Simulation summary

## Ag₂ClBr in #166, (11-20) face, 8.1 Å film
HSE06@PBE results
conduction band minimum below the vacuum level: 4.36 eV